clean RuAl(110), surface Ru atom (bonded to H, 6 Al and 4 Ru, and to 2 Si of the adsorbate; 0.2 Å above the adsorbate-free surface's top heavy atom) beside reacted trisilylamine (split into H4NSi3 (on Al and Ru) and 5 × H (on Ru)), areal coverage of 1.00 per square nanometer; RPBE ΔSCF on r2SCAN+rVV10 geometries (remark: its lab check passed, but had no case like this; other products may be lower); EB(Ru 3d5/2) − EB(substrate Ru 3d5/2): 0.52 eV